Computed values

Q: What does r2SCAN meta-GGA give for orthorhombic FeSbO4 (Cmmm)?
A: The net moment is 0.00 μB per atom.

Q: What does r2SCAN meta-GGA give for rhombohedral Li2Sr5O5 (R3m)?
A: The net moment is 0.00 μB per atom.

Q: What does r2SCAN meta-GGA give for orthorhombic AgF (Cmcm)?
A: The net moment is 0.00 μB per atom.

Q: What does r2SCAN meta-GGA give for tetragonal CrSeI (P42/mmc)?
A: The net moment is 1.00 μB per atom.

Q: What does HSE06 hybrid DFT give for B2 SrO?
A: The net moment is 0.00 μB per atom.

Task: estimate the r2SCAN meta-GGA result for hexagonal YSi2.
Answer: net moment 0.00 μB per atom

Q: What does r²SCAN+rVV10 give for monoclinic GaAlSe3 (Cc)?
A: The net moment is 0.00 μB per atom.

Q: What does r²SCAN+rVV10 give for NaYS2 (R-3m)?
A: The net moment is 0.00 μB per atom.

Q: What does r2SCAN meta-GGA give for tetragonal Mo2Si3 (I4/mmm)?
A: The net moment is 0.00 μB per atom.

Q: What does r2SCAN meta-GGA give for PtInGa (P4/nmm)?
A: The net moment is 0.00 μB per atom.

Q: What does r2SCAN meta-GGA give for monoclinic Ca2Pd2Al (C2/c)?
A: The net moment is 0.00 μB per atom.

Q: What does r²SCAN+U give for NiMnPo2O6 (R3)?
A: The net moment is 0.30 μB per atom.

Task: estimate the r²SCAN+rVV10 result for tetragonal SrZnBi2 (I4/mmm).
Answer: net moment 0.00 μB per atom

Q: What does r2SCAN meta-GGA give for monoclinic Zr2Se3 (C2/m)?
A: The net moment is 0.00 μB per atom.

Task: estimate the r2SCAN meta-GGA result for orthorhombic K2ZrO3 (Cmc21).
Answer: net moment 0.00 μB per atom

Q: What does DFT (PBEsol) give for rhombohedral LuAgMgS3 (R3m)?
A: The net moment is 0.00 μB per atom.

Q: What does r²SCAN+D4 give for monoclinic LaAsTe (P21/m)?
A: The net moment is 0.00 μB per atom.

Task: estimate the r²SCAN+rVV10 result for cubic K3VS4 (I-43m).
Answer: net moment 0.00 μB per atom

Q: What does r²SCAN+rVV10 give for CsKSn2F6 (R3)?
A: The net moment is 0.00 μB per atom.

Q: What does r2SCAN meta-GGA give for Sc2Ge2O7 (I-42d)?
A: The net moment is 0.00 μB per atom.

Q: What does r2SCAN meta-GGA give for tetragonal Sc2TcZn (P4/mmm)?
A: The net moment is 0.00 μB per atom.

Task: estimate the r2SCAN meta-GGA result for Ba2Pb (Pnma).
Answer: net moment 0.00 μB per atom

Task: estimate the r²SCAN+D4 result for monoclinic Si4OCl4 (Pm).
Answer: net moment 0.00 μB per atom

Task: estimate the r²SCAN+rVV10 result for hexagonal KSrBi (P63/mmc).
Answer: net moment 0.00 μB per atom